## vapor-phase ligand metathesis of PtHF5 with AlH3 giving PtH2F4 and AlH2F
ωB97X-D3(BJ) results
remark: a species has a lower, rearranged form
length of the reacting Pt–F bond in the first reactant: 1.86 Å
first-reactant Mayer bond order for the Pt–F bond that undergoes reaction: 0.86
first reactant's Hirshfeld charge on platinum: 0.90 e

## PtF6 + HCl → PtClF5 + HF TS (protolysis, gas phase), step 2 of 2 along the triplet reaction coordinate
ωB97X-D3(BJ) results
d(Pt–F) for the bond broken by the reaction: 2.54 Å
Mayer bond index of the Pt-F bond that the reaction cleaves: 0.16
d(H–Cl) for the bond broken by the reaction: 3.71 Å
Mayer bond index of the H-Cl bond that the reaction cleaves: 0.00
platinum–chlorine distance for the bond that the reaction forms: 2.97 Å
Mayer bond order of the Pt–Cl bond formed in the reaction: 0.20